Simulation summary

PBEsol gives Si: silicon with 3 As added and 2 Si removed, in charge state +2, structure 147fa9 a ΔE vs. initial structure of -0.10 eV.